DFT results

Ga2AlB3N2P4 [#8] | PET-OMAD-S (machine-learned potential) (remark: without LO-TO splitting) | highest Γ-point phonon frequency 900 cm⁻¹
In7As2Sb5 [R3m] | PBEsol (remark: without LO-TO splitting) | highest Γ-point phonon frequency 204 cm⁻¹
CaPN [#11] | PET-OMAD-S (machine-learned potential) (remark: without LO-TO splitting) | highest Γ-point phonon frequency 960 cm⁻¹
Ga6AlAsSb6 [#44], -1% [100] uniaxial strain | HSE06 (remark: without LO-TO splitting) | highest Γ-point phonon frequency 333 cm⁻¹
SrMgS2O8 [#148] | PBEsol (remark: without LO-TO splitting) | highest Γ-point phonon frequency 1152 cm⁻¹
C15 NbCo2 | MACE-MPA-0 (machine-learned potential) (remark: without LO-TO splitting) | highest Γ-point phonon frequency 314 cm⁻¹
Sc2GaAl3 [#166] | PBEsol (remark: without LO-TO splitting) | highest Γ-point phonon frequency 459 cm⁻¹
Li2BaSbP [I4mm] | PBEsol (remark: without LO-TO splitting) | highest Γ-point phonon frequency 373 cm⁻¹